Simulation summary

Ac2NOCl (space group P3m1, no. 156), neutral nitrogen vacancy, 30 atoms per supercell, pure elements as reference by SevenNet-l3i5 (machine-learned potential) → formation energy E_f 2.8 eV
ordered Ba0.5Sr0.5Te (space group R-3m, no. 166), neutral copper at an interstitial site, 28 atoms per supercell, pure elements as reference by WC (remark: doubtful: it includes the strain energy of another functional's geometry) → formation energy E_f 1.9 eV